Simulation summary

Compound & Theory & Remark & Hole barrier [eV] \\
\hline
film of In3Mo on amorphous HfO2 & r2SCAN with HSE06 band edges & a learned potential made the glass; doubtful & 3.899 \\
film of crystalline Nb on amorphous Al2O3 & r2SCAN with HSE06 band edges & a learned potential made the glass; doubtful & 4.17 \\
GaN/amorphous LaO0.91N0.39 interface & r2SCAN with hybrid band edges & a learned potential made the glass & -0.686 \\
largely disordered Ba3Ru on amorphous ZrO2 with 7 O/nm² between them & r2SCAN with HSE06 band edges & a learned potential made the glass; doubtful & 4.265 \\
film of largely disordered Be3Ir on amorphous HfO2, with 7 O/nm² at the interface & r2SCAN with HSE06 band edges & a learned potential made the glass; doubtful & 4.243 \\
film of Zr3Co on amorphous HfO2 & r2SCAN with HSE06 band edges & a learned potential made the glass; doubtful & 4.361 \\
film of Mo3Al on amorphous HfSiO4 & r2SCAN with HSE06 band edges & a learned potential made the glass; doubtful & 4.786 \\
amorphous SmTaO4 on GaN & r2SCAN with hybrid band edges & a learned potential made the glass; 4f levels left out & 0.926 \\
film of crystalline Cr3Ni on amorphous ZrO2 & r2SCAN with HSE06 band edges & a learned potential made the glass; doubtful & 3.833 \\
film of crystalline MoNbN2 on amorphous ZrO2, with 7 O/nm² at the interface & r2SCAN with HSE06 band edges & a learned potential made the glass; doubtful & 2.782 \\
film of crystalline Zr3TaC4 on amorphous Al2O3, with 4.5 O/nm² at the interface & r2SCAN with HSE06 band edges & a learned potential made the glass; doubtful & 4.68 \\
film of crystalline Zr3WC4 on amorphous Al2O3 & r2SCAN with HSE06 band edges & a learned potential made the glass; doubtful & 4.47 \\